r2SCAN+rVV10 gives a surface Ru atom (bonded to 9 Ru, and to Pt of the adsorbate; level with the adsorbate-free surface's top heavy atom; one of 3 alike) beside intact adsorbed Pt(MeCp)Me3 on pristine Ru(0001) (adsorbate coverage of 0.99 per nm²) (remark: partly dissociated, with a bond stretched by over 18%; at best metastable, as a reacted form is lower) a shortest Ru–Ru bond length of 2.57 Å, a longest Ru–Ru bond length of 2.73 Å and a r(Ru_surf–Pt_ads) of 2.71 Å.